DFT results

Compound; System; Theory; Remark; Result
*SiH3F → *SiH2F + *H over Ru(0001); -; harmonic transition-state theory on rev-vdW-DF2; "this method missed its lab check on barriers; it probably has a faster way to split; no saddle, as the path falls straight to the products; a reactant or product has no intact minimum; further bonds break past the saddle"; log10 of the site-normalized backward rate constant in s⁻¹ at unit coverages, 300 °C 12.4
reaction Al(C2H5)3* + TiCpCl3* → Al(C2H5)3Cl* + TiCpCl2* on Al-terminated Al3Ti(110); -; harmonic transition-state theory on RPBE//rev-vdW-DF2; "no saddle was found on the path; a reactant or product has no intact minimum"; log10 of the site-normalized backward rate constant in s⁻¹ at unit coverages, 300 °C 4.1
dissociation step Mo(NH3)Cl3(ad) → MoCl3(ad) + NH3(ad) on β-Mo2N(001) with mixed Mo/N termination; -; harmonic transition-state theory on RPBE//rev-vdW-DF2; "the program warned about an electronic state; the barrier may be far too high, as the path may not begin at the reactant's lowest pose"; log10 of the site-normalized backward rate constant in s⁻¹ at unit coverages, 300 °C 6.1
the reaction SiH2Cl2* → SiHCl2* + H* on Ni/Si-terminated NiSi(111) precovered with 1.9 acac per nm²; 1.54 nm² cell, acac: acetylacetonate; harmonic transition-state theory on RPBE//rev-vdW-DF2; -; "log10 of the site-normalized backward rate constant in s⁻¹ at unit coverages, 300 °C 3.3; log10 of the reactive sticking probability at 300 °C, assuming no blocking by the layer -8.7"
AlH2(N(CH3)3)* decomposition to AlH2* and N(CH3)3* over Ir(111); -; harmonic transition-state theory on RPBE//rev-vdW-DF2; a bond is so stretched that an adsorbate may be little more than its pieces; log10 of the site-normalized backward rate constant in s⁻¹ at unit coverages, 300 °C 8.2
surface reaction RuH2(PF3)4_ads → RuH2(PF3)3_ads + PF3_ads on RuAl(100), Al termination; -; harmonic transition-state theory on r2SCAN+rVV10//rev-vdW-DF2; "the same calculation in rev-vdW-DF2 missed its lab check on barriers; an adsorbate has partly split; only an estimate, as no saddle converged"; log10 of the site-normalized backward rate constant in s⁻¹ at unit coverages, 300 °C -5.8
*SiFI → *SiF + *I on t-MoSi2(112) (tetragonal phase, Si-terminated); -; harmonic transition-state theory on r2SCAN+rVV10//rev-vdW-DF2; "the same calculation in rev-vdW-DF2 missed its lab check on barriers; the surface itself rearranges"; log10 of the site-normalized backward rate constant in s⁻¹ at unit coverages, 300 °C 8.8
reaction Co(CH3CH(CH3)NCHCNCH(CH3)CH3)(iPr-dad)* → Co(iPr-dad)* + CH3CH(CH3)NCHCNCH(CH3)CH3* on Si-terminated CoSi2(111); iPr-dad: 1,4-diisopropyl-1,4-diazabutadiene; harmonic transition-state theory on r2SCAN+rVV10//rev-vdW-DF2; "the same calculation in rev-vdW-DF2 missed its lab check on barriers; the barrier may be too low, as DFT didn't follow the whole path; the barrier may be far too high, as the path may not begin at the reactant's lowest pose; DFT didn't follow the whole path"; log10 of the site-normalized backward rate constant in s⁻¹ at unit coverages, 300 °C -5.2
surface reaction CH3C(ads) → CH3(ads) + C(ads) on Si-terminated PtSi(011) (lattice constants b < a < c); -; harmonic transition-state theory on optB88-vdW//rev-vdW-DF2; the same calculation in rev-vdW-DF2 missed its lab check on barriers; log10 of the site-normalized backward rate constant in s⁻¹ at unit coverages, 300 °C -7.6
breakup of surface-bound SiBrCl3 into surface-bound SiCl3 and Br fragments on (021)-oriented, Si-terminated C49 TiSi2 (crystal axes chosen so that a < c < b); -; harmonic transition-state theory on RPBE//rev-vdW-DF2; the saddle is mainly another motion than the bond's breaking; "log10 of the site-normalized backward rate constant in s⁻¹ at unit coverages, 300 °C -2.6; log10 of the reactive sticking coefficient at 300 °C -14.8"
surface reaction Co(TMEDA)Cl2(ads) + AlI2(ads) → Co(TMEDA)Cl(ads) + AlClI2(ads) on CoAl(110) with Al/Co termination; tmeda: tetramethylethylenediamine; harmonic transition-state theory on rev-vdW-DF2; "this method missed its lab check on barriers; an adsorbate has partly split; the barrier may be far too high, as the path may not begin at the reactant's lowest pose; further bonds break past the saddle"; log10 of the site-normalized backward rate constant in s⁻¹ at unit coverages, 300 °C -6.0
reaction Rh(MeCp)(chd)* + O* → Rh(cyclo[C(CH2)CHCHCHCH])(chd)* + OH* on Rh(211); chd: 1,3-cyclohexadiene; harmonic transition-state theory on optB88-vdW//rev-vdW-DF2; "the same calculation in rev-vdW-DF2 missed its lab check on barriers; a bond is so stretched that an adsorbate may be little more than its pieces"; log10 of the site-normalized backward rate constant in s⁻¹ at unit coverages, 300 °C -9.6